Computed values

crystal	space group	system	functional	remark	result
4H-SiC	P63mc	O on C's site next to a vacancy of Si, 4H polytype, charge -2, on the Si site with 4 C at 1.88 to 1.89 Å and the C site with 4 Si at 1.88 to 1.90 Å, atom: O with 3 Si at 1.83 Å, part of the defect	PBEsol ΔSCF on r2SCAN geometries	such values missed their lab check	O 1s XPS chemical shift vs. O on the C site (q = +2) -1.72 eV
nitrogen-containing SiO2 on the (001) surface of silicon	-	O atom (bonded to 2 Si at 1.64 Å with an angle of 134°; 2.7 Å from the defect's centre; 0.2 Å into the amorphous SiO2 from the interface) at a regular Si-Si bond with added H (charge +1; 1.2 Å into the Si from the interface) in a stack	HSE06 ΔSCF	atoms' shifts narrowly missed their lab check; one small model of the interface	O 1s chemical shift from the average binding energy in the bulk-like region of the amorphous SiO2 in the absence of the defect 0.03 eV
low-density amorphous InGaZnO4 (5.53 g/cm³)	-	O atom (of those within 4 Å) whose 1s level changes most at an O vacancy (charge 0)	LAK ΔSCF on r2SCAN geometries	not checked against measurements; a learned potential made the glass; some sites may ionize in a larger cell; some sites include a lasting rearrangement of the glass	ΔBE(O 1s) vs. the defect-free film's O mean, avg. of the 4 sites bonded to 1 In + 2 Ga 0.24 eV; site-averaged O 1s CLS in 1 In + 1 Ga + 1 Zn coordination (7 sites, site BE minus mean O BE in the defect-free film) -0.18 eV
bare (110) face of RuAl	-	O atom (in Cl3MoO; bonded to Mo, and to Al of the surface) of reacted MoOCl4 (split into Cl3MoO (on Al and Ru) and Cl (on Al and Ru)), coverage 1.00 per nm²	RPBE ΔSCF on r2SCAN+rVV10 geometries	not checked against measurements; other products may be lower	ΔBE(O 1s) vs. O bonded to Mo in MoOCl4(g) (adsorbate-free surface work function Φ added) -4.34 eV
clean α-Al2O3(0001) surface	-	O atom (bonded to C, and to Al of the surface) of intact adsorbed acetone, coverage 0.73 per nm²	HSE06 ΔSCF on r2SCAN+rVV10 geometries	not checked against measurements; less sure, as electrons probably drifted into a level that the hole pulls down	core-level O 1s binding-energy shift (relative to O bonded to C in gaseous acetone) 1.26 eV
a-InZnO (In:Zn = 1:5)	-	O atom (neighbours Zn at 1.91 Å (which has 3 O), Zn at 2.01 Å (3 O), In at 2.18 Å (5 O), In at 2.26 Å (5 O); 2.08 Å from the defect) at an O vacancy holding one H (charge -1; as H on metal; the missing O was bonded to 1 In and 3 Zn; nearest metals Zn at 1.8 Å, Zn at 2.2 Å, In at 2.3 Å, Zn at 2.5 Å and Zn at 3.1 Å)	HSE06 ΔSCF on r2SCAN geometries	not checked against measurements; a learned potential made the glass; it may ionize in a larger cell; metals trap two of the electrons, and in HSE06 such forms are almost never as stable as charge +1; without the cell's charged background, about 0.2 eV higher per unit of positive charge	O 1s core-level binding energy shift relative to the O average in the defect-free film -0.24 eV
a-SiO2 (4.1 OH/nm²)	-	O atom (in a molecule with no bond to the surface; bonded to H and C; donating an H bond to O) of intact adsorbed HCOOH, coverage 0.69 per nm²	PBEsol ΔSCF on r2SCAN+rVV10 geometries	not checked against measurements; one small patch, and a learned potential made the glass; the surface is metastable, as it has a lower form	O 1s core-level shift with respect to the O atom bound to H and C in gaseous HCOOH -0.76 eV
In-Ga-Zn oxide (amorphous, 1:3:2 metal atomic ratio)	-	O atom (of a hydroxyl; neighbours Zn at 2.07 Å (which has 4 O), In at 2.12 Å (5 O); H at 0.974 Å; 0.97 Å from the defect) at interstitial H (charge +1; as a hydroxyl; nearest metals Zn at 2.4 Å, Zn at 2.5 Å, In at 2.6 Å, Ga at 2.6 Å and In at 2.7 Å)	LAK ΔSCF on r2SCAN geometries	a learned potential made the glass; without the cell's charged background, about 0.2 eV higher per unit of positive charge	O 1s core-level binding energy shift relative to the O average in the defect-free film 0.98 eV
non-crystalline In2O3	-	O atom (neighbours In at 2.08 Å (which has 5 O), In at 2.09 Å (6 O), In at 2.21 Å (5 O); 3.62 Å from the defect) at an O vacancy holding one H (charge +1; as H on metal; the missing O was bonded to 3 In; nearest metals In at 2.1 Å, In at 2.3 Å, In at 3.1 Å, In at 3.7 Å and In at 3.9 Å)	r2SCAN ΔSCF	not checked against measurements; a learned potential made the glass; includes a lasting rearrangement of the glass; without the cell's charged background, about 0.2 eV higher per unit of positive charge	O 1s core-level binding energy shift relative to the O average in the defect-free film -0.28 eV
In-Ga-Zn oxide (amorphous, 4:2:3 metal atomic ratio)	-	O atom (neighbours Ga at 1.83 Å (which has 4 O), In at 2.11 Å (5 O), In at 2.14 Å (5 O)), defect-free, quenched sample 2	HSE06 ΔSCF on r2SCAN geometries	not checked against measurements; a learned potential made the glass	O 1s core-level binding energy shift relative to the O average in the defect-free film -0.27 eV
wurtzite ZnO	P63mc	Ga on Zn's site next to N on O's site, charge 0, atom: O with 1 Ga at 1.90 Å and 3 Zn at 2.00 to 2.03 Å, 1.9 Å from the defect	r2SCAN ΔSCF	such values missed their lab check	O 1s XPS chemical shift relative to the defect-free host 0.45 eV; initial-state term of ΔEB(O 1s) (defective minus perfect crystal) 0.45 eV; final-state contribution to the O 1s core-level shift relative to the perfect crystal 0.00 eV
a-GaZnO (Ga:Zn = 1:5)	-	O atom (neighbours Zn at 1.93 Å (which has 4 O), Zn at 1.95 Å (3 O), Ga at 1.96 Å (4 O), Zn at 1.97 Å (4 O); 2.86 Å from the defect) at an O vacancy (charge +2; the missing O was bonded to 4 Zn; nearest metals Zn at 2.4 Å, Zn at 2.5 Å, Zn at 2.5 Å, Zn at 2.7 Å and Zn at 3.6 Å)	HSE06 ΔSCF on r2SCAN geometries	not checked against measurements; a learned potential made the glass; without the cell's charged background, about 0.2 eV higher per unit of positive charge	O 1s core-level binding energy shift relative to the O average in the defect-free film 1.09 eV
Ir(111), with a quarter layer of O in fcc hollows (2×2)	-	O atom (bonded to H, and to Ir of the surface) of intact adsorbed OH, coverage 0.98 per nm²	PBEsol ΔSCF on r2SCAN+rVV10 geometries	not checked against measurements	ΔEB(O 1s) relative to O bound to 2 H in H2O(g), with the adsorbate-free work function φ added to the Fermi-referenced EB -4.51 eV
amorphous In-Ga oxide (In:Ga = 2:1)	-	O atom (of a hydroxyl; neighbours Ga at 1.83 Å (which has 4 O), In at 2.16 Å (6 O); H at 0.979 Å; 0.98 Å from the defect) at interstitial H (charge -1; as a hydroxyl; nearest metals Ga at 2.3 Å, In at 2.6 Å, Ga at 2.7 Å, In at 3.0 Å and Ga at 3.5 Å)	LAK ΔSCF on r2SCAN geometries	a learned potential made the glass; it may ionize in a larger cell; metals trap two of the electrons, and in HSE06 such forms are almost never as stable as charge +1; includes a lasting rearrangement of the glass; without the cell's charged background, about 0.2 eV higher per unit of positive charge	O 1s core-level binding energy shift relative to the O average in the defect-free film 2.20 eV
MgO	Fm-3m	F on O's site next to a vacancy of O, charge +1, atom: O with 6 Mg at 2.08 to 2.14 Å, 3.0 Å from the defect	PBEsol ΔSCF on r2SCAN geometries	such values missed their lab check	O 1s XPS chemical shift relative to the defect-free host 0.34 eV
amorphous HfO2 on an amorphous Al2O3 substrate	-	O atom (bonded to 3 Al at 1.79 to 2.19 Å and 1 Hf at 2.34 Å; 2.4 Å from the defect's centre; 1.5 Å into the amorphous Al2O3 from the interface) at an O vacancy (charge +2; 0.3 Å into the amorphous Al2O3 from the interface) in a stack	PBEsol ΔSCF on HSE06 geometries	atoms' shifts narrowly missed their lab check; one small model of the interface; includes a wider rearrangement of the stack; atoms move off their sites; the defect has rebonded away from its first site	O 1s core-level shift relative to the same atom in the defect-free structure 0.59 eV; initial-state O 1s binding energy shift relative to the same atom in the defect-free structure 0.81 eV; ΔEB^final(O 1s), screening term only, vs. the same atom without the defect -0.22 eV